{"compound": "aqueous conversion of [Sn(C6H5O7)(H2O)]⁻ (distorted seesaw, singlet, ligand bound by 1 alcohol O and 2 carboxyl O, protonated at carboxyl O) to [Sn(C6H5O7)]⁻ (trigonal pyramidal, singlet, ligand bound by 1 alcohol O and 2 carboxyl O, protonated at carboxyl O)", "system": "balanced by liquid water; ligand, in any protonation state: citrate", "method": "ωB97M-V/SMD//B3LYP-D4 with no outer waters", "remark": "not checked against measurements", "standard-state Gibbs free energy change (25 °C) [kJ mol⁻¹]": -9.7}
{"compound": "aqueous conversion of [WO(C2H2O3)(OH)2(H2O)] (distorted octahedral, singlet, ligand bound by 1 alcohol O and 1 carboxyl O) to [WO2(C2H3O3)(OH)(H2O)] (octahedral, singlet, ligand bound by 1 alcohol OH and 1 carboxyl O, protonated at coordinated alcohol O)", "system": "balanced by liquid water; ligand, in any protonation state: glycolate", "method": "r²SCAN-D4/SMD//B3LYP-D4 with no outer waters", "remark": "not checked against measurements", "standard-state Gibbs free energy change (25 °C) [kJ mol⁻¹]": 18.5}
{"compound": "aqueous conversion of [Hf(C2F3O2)(OH)3(H2O)2] (distorted octahedral, singlet, ligand bound by 1 carboxyl O) to [Hf(C2F3O2)(OH)3(H2O)3] (capped octahedral, singlet, ligand bound by 1 carboxyl O)", "system": "balanced by liquid water; ligand, in any protonation state: trifluoroacetate", "method": "LC-ωPBE-D3(BJ)/SMD//B3LYP-D4 with no outer waters", "remark": "not checked against measurements", "standard-state Gibbs free energy change (25 °C) [kJ mol⁻¹]": 30.0}
{"compound": "aqueous conversion of [Cu(CN)(H2O)4]⁺ (square pyramidal, doublet, ligand bound by 1 C) to [Cu(CN)(H2O)3]⁺ (square planar, doublet, ligand bound by 1 C)", "system": "balanced by liquid water; ligand, in any protonation state: cyanide", "method": "r²SCAN-D4/SMD//B3LYP-D4 with no outer waters", "remark": "not checked against measurements", "standard-state Gibbs free energy change (25 °C) [kJ mol⁻¹]": 17.5}
{"compound": "aqueous conversion of [Ti(C3H3O4)2(OH)2(H2O)] (distorted octahedral, singlet, ligand bound by 3 carboxyl O, protonated at carboxyl O ×2) to [Ti(C3H2O4)(C3H3O4)(OH)(H2O)] (octahedral, singlet, ligand bound by 4 carboxyl O, protonated at carboxyl O)", "system": "balanced by liquid water; ligand, in any protonation state: malonate", "method": "ωB97M-V/SMD//B3LYP-D4 with no outer waters", "remark": "not checked against measurements", "standard-state Gibbs free energy change (25 °C) [kJ mol⁻¹]": -0.8}
{"compound": "aqueous conversion of [Sb(H2PO4)(OH)2(H2O)2] (roughly square pyramidal, singlet, ligand bound by 1 phosphoryl O, protonated at phosphoryl O ×2) to [Sb(H2PO4)(OH)2(H2O)] (seesaw, singlet, ligand bound by 1 phosphoryl O, protonated at phosphoryl O ×2)", "system": "balanced by liquid water; ligand, in any protonation state: phosphate", "method": "r²SCAN-D4/SMD//B3LYP-D4 with no outer waters", "remark": "not checked against measurements", "standard-state Gibbs free energy change (25 °C) [kJ mol⁻¹]": -2.0}
{"compound": "aqueous conversion of [Zn(C4H4O5)(H2O)5] (octahedral, singlet, ligand bound by 1 carboxyl O, protonated at alcohol O) to [Zn(C4H4O5)(H2O)3] (octahedral, singlet, ligand bound by 1 alcohol OH and 2 carboxyl O, protonated at coordinated alcohol O)", "system": "balanced by liquid water; ligand, in any protonation state: L-malate", "method": "PBE0-D3(BJ)/SMD//B3LYP-D4 with no outer waters", "remark": "not checked against measurements", "standard-state Gibbs free energy change (25 °C) [kJ mol⁻¹]": -7.3}
{"compound": "aqueous conversion of [In(C6H4O2)(OH)(H2O)3] (octahedral, singlet, ligand bound by 2 phenolic O) to [In(C6H4O2)(OH)(H2O)4] (pentagonal bipyramidal, singlet, ligand bound by 2 phenolic O)", "system": "balanced by liquid water; ligand, in any protonation state: catecholate", "method": "ωB97M-V/SMD//B3LYP-D4 with no outer waters", "remark": "not checked against measurements", "standard-state Gibbs free energy change (25 °C) [kJ mol⁻¹]": 21.4}